First-principles data

* clean (110)-oriented RuAl surface, N atom (bonded to 2 C and Hf) of intact adsorbed HfCp(NMe2)3, coverage 1.00 × 10¹⁴ cm⁻²: r2SCAN on r2SCAN+rVV10 geometries (remark: partly dissociated, with a bond stretched by over 18%; at best metastable, as a reacted form is lower) ground-state QTAIM charge of N -1.28 e
* Al(111) (clean surface), N atom (in C6H18HfN3; bonded to 2 C and Hf; one of 2 alike) of the adsorbed product of the step Hf(NMe2)4 → Hf(NMe2)3* + NMe2*, coverage 0.91 × 10¹⁴ cm⁻²: r2SCAN on r2SCAN+rVV10 geometries (remark: the product may have lower forms; the hole is probably overscreened in this small cell) final-state Bader charge of N, including the core-hole charge -1.20 e, adsorbate's uptake of Bader electrons in response to core ionisation (overstates the charge transfer) 0.70